Calculated properties

We ran PET-OMat-S (machine-learned potential) on CaCrCoC2 (space group I-4m2) and found that its C44 is 19.89 GPa, its VRH Poisson's ratio is 0.285, its longitudinal sound velocity v_l (polycrystalline) is 6.097 km/s, its transverse elastic wave velocity in the polycrystal is 3.345 km/s and its Debye temperature derived from elastic moduli is 478.4 K. When HfCr2N (space group Immm) is calculated with PET-OMat-S (machine-learned potential), the formation enthalpy is -0.39 eV per atom. We ran PBEsol on Nb8Re (space group I4/mmm) and found that its average DOS within approximately ±0.2 eV of the Fermi level is 1.114 states/eV per atom, its G_Hill is 36.62 GPa, its polycrystalline Young's modulus (Hill) is 103.5 GPa, its C11 is 290.2 GPa, its C12 is 141.5 GPa and its C13 is 159.8 GPa. We ran PBEsol on Pt5Ni2 (space group I4/mmm) (under uniaxial strain of +1% in the [110] direction) and found that its average volume per atom is 13.8 Å3/atom.